Calculated properties

PBE0-D3(BJ) gives gaseous YCp3(AsH3) a shortest Y-C distance (centre to ligand) of 2.670 Å, a longest Y-C distance (centre to ligand) of 2.728 Å, a Y-As distance (centre to ligand) of 2.972 Å, an intrinsic atomic orbital charge on the central Y of 1.07 e and a Bader charge on the central Y of 1.91 e.